DFT-LDA predicts that the neutral point defect P_Cu (4-fold site) in Zr2Cu2P3 (space group P-1) (28-atom host supercell) has an electronic density of states near the Fermi level (within about 0.4 eV) of 0.351 states/eV per atom. GGA-PBEsol gives a neutral vanadium-on-tantalum antisite defect (site 1 of 2) in VTa4NbC6 (space group P-3m1) (48-atom host supercell) an electronic density of states near the Fermi level (within about 0.4 eV) of 0.361 states/eV per atom. GGA-PBEsol predicts that ScZr2Al3 (space group Imma) has an electronic density of states near the Fermi level (within about 0.4 eV) of 0.764 states/eV per atom. r2SCAN+D3(BJ)-ATM gives Y2Pt3PdGe4 (space group P-4m2) an electronic density of states near the Fermi level (within about 0.4 eV) of 0.451 states/eV per atom. HSE gives the point defect Bi_Cr in MgCrO3 (space group R-3) (1 in every 8 substituted) an electronic density of states near the Fermi level (within about 0.4 eV) of 0.000 states/eV per atom, a net spin magnetisation per cell of 15 μB and a max. atomic spin moment ms of 2.563 μB. r2SCAN+rVV10 predicts that the neutral point defect V_Ta in TaWRu6 (space group P4/mmm) (32-atom host supercell) has an electronic density of states near the Fermi level (within about 0.4 eV) of 1.093 states/eV per atom. HSE gives the point defect Li_Au (site 2 of 2) in MgAu6Ag (space group P-6m2) (1 in every 18 substituted) an electronic density of states near the Fermi level (within about 0.4 eV) of 0.244 states/eV per atom. HSE predicts that a neutral In-on-Au antisite (5-fold site) in Ca2Au3InAl4 (space group P-4m2) (30-atom cell) has an electronic density of states near the Fermi level (within about 0.4 eV) of 0.344 states/eV per atom. AM05 gives the neutral point defect Y_Mg (next to 10 Mg, 1 Mn and 1 Y) in Mg14YMn (space group P-6m2) (32-atom host supercell) an electronic density of states near the Fermi level (within about 0.4 eV) of 0.604 states/eV per atom, a DOS spin polarization near EF of -14.46 %, a net spin magnetisation per cell of 7.819 μB and a max. atomic spin moment ms of 3.755 μB. HSE predicts that Nb5Si3 (space group Fmmm) has an electronic density of states near the Fermi level (within about 0.4 eV) of 0.315 states/eV per atom. HISS predicts that Sc7BiTe2Se2 (space group P1) (far configuration) has an electronic density of states near the Fermi level (within about 0.4 eV) of 0.580 states/eV per atom. MVS gives Mg2Pd3As2 (space group C2/m) an electronic density of states near the Fermi level (within about 0.4 eV) of 0.363 states/eV per atom.